Computed values

amorphous InGaZnO4, O atom (bonded to 2 In, 1 Ga and 1 Zn; 3.16 Å from the defect) at interstitial H (charge -1; as H on metal; nearest metals Zn at 1.7 Å, In at 2.1 Å, Zn at 2.9 Å, Ga at 3.0 Å and In at 3.2 Å) / r²SCAN (remark: such values missed their lab check; a learned potential made the glass; usually not the lowest form at this charge; includes a lasting rearrangement of the glass) / C_Q (e²qQ/h) of ¹⁷O 3.52 MHz / EFG tensor asymmetry 0.66
reaction CH3C(CH2)CHC(CH3)CH2O* + O* → CH3C(CH)CHC(CH3)CH2O* + OH* on the Ru(0001) surface / rev-vdW-DF2 (remark: not checked against measurements) / ΔE of reaction with adsorbates at infinite separation 0.20 eV
H interstitial in 2:1:2 (In:Ga:Zn) amorphous In-Ga-Zn oxide, Ga–H–Ga bridge in charge state -1, bonds of 1.74 and 1.76 Å, min. H···O separation 2.35 Å / r²SCAN (remark: a learned potential made the glass; this method's wavenumbers just missed their lab check) / frequency of the highest harmonic H mode 1433 cm-1 / Bader charge on H -0.48 e
amorphous Si4O5N2, one triplet O2 molecule, at one cell's bottleneck, in a ring of 7 Si, 2 N and 5 O atoms, centred 2.02 Å from the nearest atom of the undisturbed glass, closest contact O to N 2.32 Å, at the transition state / r2SCAN+rVV10 (remark: a learned potential made the glass; the search can miss sites where the gas takes an electron or reacts) / Bader charge q_mol of the molecule -0.14 e / molecular spin moment ratio μ_mol/μ_free 0.93 / internuclear distance of the molecule's bond 1.231 Å / maximum host-atom displacement 0.54 Å / distortion energy of the glass matrix 0.78 eV